Computed values

We ran r²SCAN on a neutral Au vacancy (site 1 of 2) in Ba8RhAu4 [R-3m] (26-atom cell, from the pure elements) and found that its formation energy is 1.0 eV. We ran PBEsol on neutral antisite Al on the Ga sublattice (4-fold site) in Ba2AuGa3Al4 [#115] (30-site supercell) and found that its density of states within about 0.4 eV of the Fermi level is 0.357 states/eV per atom. We ran HISS+SOC on the (100) surface plane of Sr3GeO [#62] (thickness t = 14.2 Å) and found that its calculated band gap is 0.3 eV. When a neutral O vacancy in LiBaOH [P4/nmm] (32-atom cell, from the pure elements) is calculated with r²SCAN+D3(BJ), the formation energy is 6.9 eV. We ran vdW-DF-cx on La3NPBi [#11] (remark: doubtful: it includes the strain energy of another functional's geometry) and found that its formation energy is -1.3 eV/atom. When the (010) surface plane of MnP-type iridium monosilicide [#62] (thickness t = 4.9 Å) is calculated with r²SCAN, the density of states within about 0.2 eV of the Fermi level is 0.379 states/eV per atom. When a neutral In-on-Pd antisite (site 3 of 5) in ZrPd14In [P4/mmm] (32-atom cell, from the pure elements) is calculated with HSE06 (remark: doubtful: it includes the strain energy of another functional's geometry), the formation energy is -2.3 eV. We ran r²SCAN+D3(BJ) on La substituting for Ta in 1T-TaS2 [P-3m1] (1 in 9) and found that its density of states within about 0.4 eV of the Fermi level is 0.452 states/eV per atom. When a neutral Hf-site vacancy (site 1 of 2) in Hf2GeSiO8 [#5] (24-atom simulation cell, with respect to the elemental phases) is calculated with MS2 (remark: doubtful: it includes the strain energy of another functional's geometry), the formation energy is 16.5 eV. When a Pb-for-Sn substitution in La3NiSn [#194] (site fraction 1/6) is calculated with r²SCAN (remark: doubtful: the cells may differ in a second way, such as a distortion that only some of them made, so their differences needn't come from the stated change), the lattice constant a is 7.532 Å, the lattice constant c is 5.887 Å, the mean distance from the doped site to its 12 nearest neighbours is 3.715 Å and the change in volume per atom is 1.052 %. We ran TASK on MnCo5 [P4/mmm] and found that its density of states within about 0.2 eV of the Fermi level is 0.718 states/eV per atom, its spin polarisation near the Fermi level is -66.33 % and its largest spin moment on one atom is 3.366 μB. When RbKCd2As2 [P4mm] is calculated with r²SCAN, the lattice constant a is 4.604 Å and the lattice constant c is 8.125 Å.